Calculated properties

Ag2CuRhCl6 (P1) by r²SCAN+rVV10 -> effective mass of holes in the [110] direction 3.6 m0, mh* at 20° from [101] 4.7 m0, mh* at 16° from [1−1−1] 6.5 m0